Relaxed structures from a DFT study of RuSi (Pm-3m); in compression along [111]

They can include metastable forms, forms that only their symmetry keeps from distorting, and reference structures, such as a clean host or a free molecule. Many lattices were held, and may come from another functional.

The crystal (RuSi), relaxed in r2SCAN with its compressive strain held at 0.8% and its other strains free:
{"group": "R-3m", "cell": {"a": 4.133, "c": 5.005}, "sites": [["Ru", "3a", 0, 0, 0], ["Si", "3b", 0, 0, 0.5]]}

The crystal (RuSi), relaxed in r2SCAN with its compressive strain held at 2% and its other strains free:
{"group": "R-3m", "cell": {"a": 4.152, "c": 4.945}, "sites": [["Ru", "3a", 0, 0, 0], ["Si", "3b", 0, 0, 0.5]]}

The crystal (RuSi), relaxed in r2SCAN with its compressive strain held at 4% and its other strains free:
{"group": "R-3m", "cell": {"a": 4.184, "c": 4.844}, "sites": [["Ru", "3a", 0, 0, 0], ["Si", "3b", 0, 0, 0.5]]}

The crystal (RuSi), relaxed in r2SCAN with its compressive strain held at 6% and its other strains free:
{"group": "R-3m", "cell": {"a": 4.215, "c": 4.743}, "sites": [["Ru", "3a", 0, 0, 0], ["Si", "3b", 0, 0, 0.5]]}

The crystal (RuSi), relaxed in r2SCAN with its compressive strain held at 8% and its other strains free:
{"group": "R-3m", "cell": {"a": 4.244, "c": 4.642}, "sites": [["Ru", "3a", 0, 0, 0], ["Si", "3b", 0, 0, 0.5]]}

The crystal (RuSi), relaxed in r2SCAN with its compressive strain held at 10% and its other strains free:
{"group": "R-3m", "cell": {"a": 4.273, "c": 4.541}, "sites": [["Ru", "3a", 0, 0, 0], ["Si", "3b", 0, 0, 0.5]]}

The crystal (RuSi), relaxed in r2SCAN with its compressive strain held at 12% and its other strains free:
{"group": "R-3m", "cell": {"a": 4.302, "c": 4.44}, "sites": [["Ru", "3a", 0, 0, 0], ["Si", "3b", 0, 0, 0.5]]}

The crystal (RuSi), relaxed in r2SCAN with its compressive strain held at 14% and its other strains free:
{"group": "R-3m", "cell": {"a": 4.33, "c": 4.339}, "sites": [["Ru", "3a", 0, 0, 0], ["Si", "3b", 0, 0, 0.5]]}

The crystal (RuSi), relaxed in r2SCAN with its compressive strain held at 16% and its other strains free:
{"group": "R-3m", "cell": {"a": 4.359, "c": 4.238}, "sites": [["Ru", "3a", 0, 0, 0], ["Si", "3b", 0, 0, 0.5]]}

The crystal (RuSi), relaxed in r2SCAN with its compressive strain held at 18% and its other strains free:
{"group": "R-3m", "cell": {"a": 4.388, "c": 4.138}, "sites": [["Ru", "3a", 0, 0, 0], ["Si", "3b", 0, 0, 0.5]]}

The crystal (RuSi), relaxed in r2SCAN with its compressive strain held at 20% and its other strains free:
{"group": "R-3m", "cell": {"a": 4.419, "c": 4.037}, "sites": [["Ru", "3a", 0, 0, 0], ["Si", "3b", 0, 0, 0.5]]}

The crystal (RuSi), relaxed in r2SCAN with its compressive strain held at 22% and its other strains free:
{"group": "R-3m", "cell": {"a": 4.454, "c": 3.936}, "sites": [["Ru", "3a", 0, 0, 0], ["Si", "3b", 0, 0, 0.5]]}

The crystal (RuSi), relaxed in r2SCAN with its compressive strain held at 24% and its other strains free:
{"group": "R-3m", "cell": {"a": 4.498, "c": 3.835}, "sites": [["Ru", "3a", 0, 0, 0], ["Si", "3b", 0, 0, 0.5]]}

The crystal (RuSi), relaxed in r2SCAN with its compressive strain held at 26% and its other strains free:
{"group": "R-3m", "cell": {"a": 4.548, "c": 3.734}, "sites": [["Ru", "3a", 0, 0, 0], ["Si", "3b", 0, 0, 0.5]]}

The crystal (RuSi), relaxed in r2SCAN with its compressive strain held at 28% and its other strains free:
{"group": "R-3m", "cell": {"a": 4.6, "c": 3.633}, "sites": [["Ru", "3a", 0, 0, 0], ["Si", "3b", 0, 0, 0.5]]}

The crystal (RuSi), relaxed in r2SCAN with its compressive strain held at 30% and its other strains free:
{"group": "R-3m", "cell": {"a": 4.662, "c": 3.532}, "sites": [["Ru", "3a", 0, 0, 0], ["Si", "3b", 0, 0, 0.5]]}

The crystal (RuSi), relaxed in PBEsol with its compressive strain held at 0.8% and its other strains free:
{"group": "R-3m", "cell": {"a": 4.129, "c": 5.002}, "sites": [["Ru", "3a", 0, 0, 0], ["Si", "3b", 0, 0, 0.5]]}

The crystal (RuSi), relaxed in PBEsol with its compressive strain held at 2% and its other strains free:
{"group": "R-3m", "cell": {"a": 4.148, "c": 4.941}, "sites": [["Ru", "3a", 0, 0, 0], ["Si", "3b", 0, 0, 0.5]]}

The crystal (RuSi), relaxed in PBEsol with its compressive strain held at 4% and its other strains free:
{"group": "R-3m", "cell": {"a": 4.179, "c": 4.84}, "sites": [["Ru", "3a", 0, 0, 0], ["Si", "3b", 0, 0, 0.5]]}

The crystal (RuSi), relaxed in PBEsol with its compressive strain held at 6% and its other strains free:
{"group": "R-3m", "cell": {"a": 4.209, "c": 4.739}, "sites": [["Ru", "3a", 0, 0, 0], ["Si", "3b", 0, 0, 0.5]]}

The crystal (RuSi), relaxed in PBEsol with its compressive strain held at 8% and its other strains free:
{"group": "R-3m", "cell": {"a": 4.238, "c": 4.639}, "sites": [["Ru", "3a", 0, 0, 0], ["Si", "3b", 0, 0, 0.5]]}

The crystal (RuSi), relaxed in PBEsol with its compressive strain held at 10% and its other strains free:
{"group": "R-3m", "cell": {"a": 4.266, "c": 4.538}, "sites": [["Ru", "3a", 0, 0, 0], ["Si", "3b", 0, 0, 0.5]]}

The crystal (RuSi), relaxed in PBEsol with its compressive strain held at 12% and its other strains free:
{"group": "R-3m", "cell": {"a": 4.293, "c": 4.437}, "sites": [["Ru", "3a", 0, 0, 0], ["Si", "3b", 0, 0, 0.5]]}

The crystal (RuSi), relaxed in PBEsol with its compressive strain held at 14% and its other strains free:
{"group": "R-3m", "cell": {"a": 4.321, "c": 4.336}, "sites": [["Ru", "3a", 0, 0, 0], ["Si", "3b", 0, 0, 0.5]]}

The crystal (RuSi), relaxed in PBEsol with its compressive strain held at 16% and its other strains free:
{"group": "R-3m", "cell": {"a": 4.349, "c": 4.235}, "sites": [["Ru", "3a", 0, 0, 0], ["Si", "3b", 0, 0, 0.5]]}

The crystal (RuSi), relaxed in PBEsol with its compressive strain held at 18% and its other strains free:
{"group": "R-3m", "cell": {"a": 4.377, "c": 4.134}, "sites": [["Ru", "3a", 0, 0, 0], ["Si", "3b", 0, 0, 0.5]]}

The crystal (RuSi), relaxed in PBEsol with its compressive strain held at 20% and its other strains free:
{"group": "R-3m", "cell": {"a": 4.407, "c": 4.034}, "sites": [["Ru", "3a", 0, 0, 0], ["Si", "3b", 0, 0, 0.5]]}

The crystal (RuSi), relaxed in PBEsol with its compressive strain held at 22% and its other strains free:
{"group": "R-3m", "cell": {"a": 4.44, "c": 3.933}, "sites": [["Ru", "3a", 0, 0, 0], ["Si", "3b", 0, 0, 0.5]]}

The crystal (RuSi), relaxed in PBEsol with its compressive strain held at 24% and its other strains free:
{"group": "R-3m", "cell": {"a": 4.482, "c": 3.832}, "sites": [["Ru", "3a", 0, 0, 0], ["Si", "3b", 0, 0, 0.5]]}

The crystal (RuSi), relaxed in PBEsol with its compressive strain held at 26% and its other strains free:
{"group": "R-3m", "cell": {"a": 4.528, "c": 3.731}, "sites": [["Ru", "3a", 0, 0, 0], ["Si", "3b", 0, 0, 0.5]]}

The crystal (RuSi), relaxed in PBEsol with its compressive strain held at 28% and its other strains free:
{"group": "R-3m", "cell": {"a": 4.576, "c": 3.63}, "sites": [["Ru", "3a", 0, 0, 0], ["Si", "3b", 0, 0, 0.5]]}

The crystal (RuSi), relaxed in PBEsol with its compressive strain held at 30% and its other strains free:
{"group": "R-3m", "cell": {"a": 4.63, "c": 3.529}, "sites": [["Ru", "3a", 0, 0, 0], ["Si", "3b", 0, 0, 0.5]]}

The crystal (RuSi), relaxed in RPBE with its compressive strain held at 0.8% and its other strains free:
{"group": "R-3m", "cell": {"a": 4.182, "c": 5.066}, "sites": [["Ru", "3a", 0, 0, 0], ["Si", "3b", 0, 0, 0.5]]}

The crystal (RuSi), relaxed in RPBE with its compressive strain held at 2% and its other strains free:
{"group": "R-3m", "cell": {"a": 4.202, "c": 5.005}, "sites": [["Ru", "3a", 0, 0, 0], ["Si", "3b", 0, 0, 0.5]]}

The crystal (RuSi), relaxed in RPBE with its compressive strain held at 4% and its other strains free:
{"group": "R-3m", "cell": {"a": 4.235, "c": 4.902}, "sites": [["Ru", "3a", 0, 0, 0], ["Si", "3b", 0, 0, 0.5]]}

The crystal (RuSi), relaxed in RPBE with its compressive strain held at 6% and its other strains free:
{"group": "R-3m", "cell": {"a": 4.267, "c": 4.8}, "sites": [["Ru", "3a", 0, 0, 0], ["Si", "3b", 0, 0, 0.5]]}

The crystal (RuSi), relaxed in RPBE with its compressive strain held at 8% and its other strains free:
{"group": "R-3m", "cell": {"a": 4.296, "c": 4.698}, "sites": [["Ru", "3a", 0, 0, 0], ["Si", "3b", 0, 0, 0.5]]}

The crystal (RuSi), relaxed in RPBE with its compressive strain held at 10% and its other strains free:
{"group": "R-3m", "cell": {"a": 4.325, "c": 4.596}, "sites": [["Ru", "3a", 0, 0, 0], ["Si", "3b", 0, 0, 0.5]]}

The crystal (RuSi), relaxed in RPBE with its compressive strain held at 12% and its other strains free:
{"group": "R-3m", "cell": {"a": 4.353, "c": 4.494}, "sites": [["Ru", "3a", 0, 0, 0], ["Si", "3b", 0, 0, 0.5]]}

The crystal (RuSi), relaxed in RPBE with its compressive strain held at 14% and its other strains free:
{"group": "R-3m", "cell": {"a": 4.382, "c": 4.392}, "sites": [["Ru", "3a", 0, 0, 0], ["Si", "3b", 0, 0, 0.5]]}

The crystal (RuSi), relaxed in RPBE with its compressive strain held at 16% and its other strains free:
{"group": "R-3m", "cell": {"a": 4.411, "c": 4.29}, "sites": [["Ru", "3a", 0, 0, 0], ["Si", "3b", 0, 0, 0.5]]}

The crystal (RuSi), relaxed in RPBE with its compressive strain held at 18% and its other strains free:
{"group": "R-3m", "cell": {"a": 4.44, "c": 4.188}, "sites": [["Ru", "3a", 0, 0, 0], ["Si", "3b", 0, 0, 0.5]]}

The crystal (RuSi), relaxed in RPBE with its compressive strain held at 20% and its other strains free:
{"group": "R-3m", "cell": {"a": 4.471, "c": 4.085}, "sites": [["Ru", "3a", 0, 0, 0], ["Si", "3b", 0, 0, 0.5]]}

The crystal (RuSi), relaxed in RPBE with its compressive strain held at 22% and its other strains free:
{"group": "R-3m", "cell": {"a": 4.504, "c": 3.983}, "sites": [["Ru", "3a", 0, 0, 0], ["Si", "3b", 0, 0, 0.5]]}

The crystal (RuSi), relaxed in RPBE with its compressive strain held at 24% and its other strains free:
{"group": "R-3m", "cell": {"a": 4.547, "c": 3.881}, "sites": [["Ru", "3a", 0, 0, 0], ["Si", "3b", 0, 0, 0.5]]}

The crystal (RuSi), relaxed in RPBE with its compressive strain held at 26% and its other strains free:
{"group": "R-3m", "cell": {"a": 4.596, "c": 3.779}, "sites": [["Ru", "3a", 0, 0, 0], ["Si", "3b", 0, 0, 0.5]]}

The crystal (RuSi), relaxed in RPBE with its compressive strain held at 28% and its other strains free:
{"group": "R-3m", "cell": {"a": 4.648, "c": 3.677}, "sites": [["Ru", "3a", 0, 0, 0], ["Si", "3b", 0, 0, 0.5]]}

The crystal (RuSi), relaxed in RPBE with its compressive strain held at 30% and its other strains free:
{"group": "R-3m", "cell": {"a": 4.707, "c": 3.575}, "sites": [["Ru", "3a", 0, 0, 0], ["Si", "3b", 0, 0, 0.5]]}
